β-Mn-type Mo$_{3}$Al$_{2}$C(210) by r2SCAN → specific surface energy 2.42 J m⁻²
Sr$_{3}$Pd$_{2}$O$_{5}$ in Immm, no. 71 by r2SCAN → ΔE$_{f}$ -2.11 eV per atom
KCdAs in Pnma, no. 62 by r²SCAN+rVV10 → magnetization M 0.00 μB/atom
TlAuSe(110) in Cmcm, no. 63 by r2SCAN → ionisation energy 4.71 eV
Ni$_{2}$Ga$_{2}$Sb in P3m1, no. 156 by r2SCAN → magnetization M 0.00 μB/atom
Sr7CuSn8O24 in P4mm by r²SCANh → density 6.33 g/cm3, formation energy with respect to competing phases 41 meV per atom
Mn$_{3}$Rh$_{4}$Pd$_{2}$Ga$_{2}$Ge in P2$_{1}$/m, no. 11 by r2SCAN → modulus of rigidity 65 GPa, modulus of elasticity in tension 174 GPa
CaAl$_{2}$ThO$_{6}$ in P2$_{1}$/m, no. 11 by HSE06 → theoretical E$_{g}$^dir 6.39 eV, theoretical SOC-corrected band gap 6.30 eV
K$_{2}$Ba$_{5}$Mg$_{4}$Mn$_{8}$As$_{12}$ in I4/mmm, no. 139 by r²SCAN+rVV10 → modulus of rigidity 27 GPa, modulus of elasticity in tension 68 GPa
TiNb$_{6}$MoO$_{20}$ in Pm, no. 6 by rev-vdW-DF2 → average volume per atom 13.9 Å³/atom
CaCeSc$_{4}$Nb$_{6}$O$_{24}$ in P$\bar{1}$, no. 2 by HSE06 → theoretical electronic band gap 3.60 eV
calcium lanthanum sulfide (CaLa$_{2}$S$_{4}$) in I$\bar{4}$2d, no. 122 by r2SCAN → density 4.49 g/cm3, formation energy with respect to competing phases 14 meV per atom, E$_{coh}$ 5.59 eV per atom; vs experimental value: CaLa2S4 (Th3P4 type, I-43d): density = 4.52 g/cm³ (X-ray)
SrNdAlGeO6 in R3, (02-21) surface by r2SCAN → specific surface energy 1.35 J m⁻²
RbK₂Li₃Cu₃(PO₄)₃ in #1 by HSE06 → average volume per atom 13.5 Å³/atom
Hg$_{4}$Ti$_{6}$Ta$_{4}$O$_{25}$ in P2/c, no. 13 by r²SCAN+U → density 7.53 g/cm3, formation energy with respect to competing phases 37 meV per atom
Cr$_{2}$Zr$_{2}$GeO$_{12}$ in Pbcn, no. 60 by HSE06 → theoretical electronic band gap 3.42 eV
SrTh$_{2}$BiSb$_{2}$ in P$\bar{3}$m1, no. 164 by r²SCAN+rVV10 → average volume per atom 34.4 Å³/atom
Na2ZnSn2As4 in P-4m2 by r²SCAN+rVV10 → magnetization M 0.00 μB/atom
Ba$_{3}$Ca$_{4}$H$_{12}$Br$_{2}$ in P$\bar{6}$, no. 174 by r2SCAN → ΔE$_{f}$ -0.88 eV per atom
HgBe7Te8 in C2 by r²SCAN+rVV10 → theoretical electronic band gap 2.04 eV
In$_{4}$Al$_{4}$SbAs$_{7}$ in P222$_{1}$, no. 17 by r²SCAN+rVV10 → density 4.84 g/cm3, E$_{coh}$ 3.54 eV per atom
ordered In$_{0.2}$Ga$_{0.8}$Sb in Cmc2$_{1}$, no. 36 by HSE06 → ΔE$_{f}$ -0.23 eV per atom
V$_{2}$Mo$_{2}$O$_{11}$ in Pmn2$_{1}$, no. 31 by r2SCAN → magnetization M 0.00 μB/atom
As$_{7}$I$_{3}$ in P$\bar{3}$, no. 147 by r²SCAN+rVV10 → theoretical electronic band gap 0.91 eV
LuAgI$_{4}$(010) in P2/c, no. 13 by r2SCAN → specific surface energy 0.06 J m⁻²
In$_{2}$Sn$_{7}$Te$_{10}$ in P4/mmm, no. 123 by r²SCAN+rVV10 → average volume per atom 31.8 Å³/atom
CsSi$_{3}$BP$_{4}$ in P2$_{1}$/m, no. 11 by G0W0 from r²SCAN → theoretical G₀W₀ quasiparticle band gap 2.51 eV
Ca24Sn3PoO32 in Pm-3m by r2SCAN → ΔE$_{f}$ -2.93 eV per atom
actinium(III) sulfide (Ac$_{2}$S$_{3}$) in I$\bar{4}$2d, no. 122 by HSE06 → density 6.62 g/cm3, formation energy with respect to competing phases 17 meV per atom; vs experimental value: Ac2S3 (cubic, I-43d): density = 6.75 g/cm³ (298 K)
Ra$_{3}$In$_{4}$Se$_{5}$ in P$\bar{3}$m1, no. 164 by r²SCAN+rVV10 → ΔE$_{f}$ -1.28 eV per atom
K2Nb3O6 in P63/mcm, (0001) surface, slab: large by r2SCAN → CO adsorption energy using the regularized-restored SCAN (r²SCAN) functional -0.31 eV
Y4Ta12O35S in Pm by r²SCANh → theoretical electronic band gap 3.08 eV